Calculated properties

r2SCAN+rVV10 with HSE06 band edges gives Fm-3m Ca(110) on Pbcm CaNb2O4(010), fit 2 (remark: this method failed a lab check: a barrier's change between two metals on one substrate) a Schottky barrier height for electrons of 1.27 eV and a Schottky barrier height for holes of 0.819 eV.
r2SCAN+rVV10 with HSE06 band edges gives Ag(001) deposited on CaF₂(111) a Schottky barrier height for electrons of 3.68 eV.